Computed values

| compound | symmetry | system | theory | remark | result |
|---|---|---|---|---|---|
| S2Se2SnTi | P3m1, trigonal | As at the S position (next to 3 Sn), 1/8 substitution | DFT (LDA) | doubtful: the moment doesn't fit the electron count, so bands are partly filled on this k-mesh | net magnetic moment of the simulation cell (spin only) 0.592 Bohr magnetons; largest atomic spin magnetic moment 0.085 Bohr magnetons |
| GaS (gallium(II) sulfide) | P-6m2, hexagonal | 2D slab, layer count 2 | r²SCAN+rVV10 | - | hole eff. mass (directional harmonic avg.) 4.015 m0 |
| ordered Si0.5Sn0.5 | P3m1, trigonal | (11-20) slab, 8.5 Å film with H-terminated surfaces | DFT-PBE | - | E_surf with the bulk solid and H2 molecules as reference states 0.084 J/m2 |
| ordered NbAs0.5P0.5 | Imm2, orthorhombic | (010) slab, 8.5 Å slab | DFT-r2SCAN | - | E_vac − EF 4.6 eV |
| ordered ZnSe0.25S0.75 | P-43m, cubic | - | Stillinger-Weber (force field) | - | max. Γ phonon freq. (computed cell) 452.6 cm^-1; mixing energy relative to ZnS and ZnSe in the F-43m structure 11.78 meV per atom |
| Sn2SiGeO8 | Immm | - | DFT-PBE | - | average electron effective mass 0.25 m0 |
| Bi2Sb2Se3Te3 | C2/m | sheet, 2 layers | MACE-MPA-0+D3(BJ) (machine-learned potential) | - | cleavage energy Ecl 0.4 J/m2 |
| C2Hf3N | C2/m, monoclinic | Nb at the Hf position (site 1 of 2), 1/15 substitution | DFT-PBE | doubtful: it includes the strain energy of another functional's geometry | substitution energy E_sub 1.1 eV |
| ordered GaTe0.75Se0.25 | P3m1, trigonal | S at the Se position, 1/4 substitution | DFT-r2SCAN | doubtful: it includes the strain energy of another functional's geometry | substitution energy E_sub 0.0 eV |
| CNNb2 | P-3m1, trigonal | neutral interstitial B, 48-site supercell | DFT-PBEsol | - | maximum atomic displacement in the host lattice 0.399 Å |
| beta-gallium(III) oxide | - | (100) slab, 17.9 Å slab | DFT-PBE | doubtful: it includes the strain energy of another functional's geometry | surface formation energy 0.5 J/m2 |
| CN2Ti2Zr | I4mm, tetragonal | P at the N position (next to 2 Ti and 4 Zr), 1/10 substitution | DFT-r2SCAN | - | cell parameter a 3.165 Å; c 13.41 Å; mean dopant-site bond length (CN = 6) 2.380 Å; relative change in volume per atom 4.219 % |